Calculated properties

According to r2SCAN+U, NiCr₂GeO₆ (R3) has an energy above hull (E_hull) of 25 meV atom⁻¹ and a mass per unit volume of 5.68 g cm⁻³.
According to DFT (r2SCAN), NaPdAlF₆ (P3̄1c) has a Pd magnetic moment of 1.43 Bohr magnetons and a F magnetic moment of 0.07 Bohr magnetons.
At the DFT (r2SCAN) level, YPt₈Ag₃ (R3m) shows a Re ε_r at 633 nm wavelength of -8.0 and an imaginary part of the dielectric constant at a wavelength of 633 nm of 18.
At the r2SCAN shifted to the HSE06 gap level, In₃CrS₆ (R3) shows a long-wavelength index of refraction of 2.81, a high-frequency dielectric constant of 7.88, an index of refraction n for 589 nm light of 3.13, a birefringence Δn at long wavelengths of 0.011, a Δn(589 nm) of 0.029 and an absorption threshold for vertical transitions at α = 1 μm⁻¹ of 2.41 eV.
According to DFT (r2SCAN), SrCa2Pd7Pt2 (R-3m) (remark: metallic, and in good metals electrons carry most of the heat) has a B/G ratio of 3.21, a P-wave velocity V_P of 4.18 km/s, a transverse elastic wave velocity v_t of 1.96 km/s, a mean sound velocity v_m of 2.21 km/s, a θ_Debye of 248 K and a theoretical minimum κ_L of 0.64 W m-1 K-1.
According to DFT (r2SCAN), TiCr₃Ge₂C₂ (P3m1) has a Ti 3d orbital occupancy per atom of 2.9, a titanium 3d band centre (filled states only, Fermi level at zero) of -2.84 eV, a Cr 3d orbital occupancy per atom of 5.0, a chromium 3d band centre (filled states only, Fermi level at zero) of -2.73 eV, a Ge 4s orbital occupancy per atom of 1.5 and a germanium 4s band centre (filled states only, Fermi level at zero) of -8.89 eV.
At the hybrid DFT (HSE06) level, double perovskite Ba₂YbOsO₆ shows a calculated electronic band gap of 1.9 eV.
At the r2SCAN+rVV10 level, CuSeO₄·5H₂O (P1̄) shows a compression modulus of 38 GPa.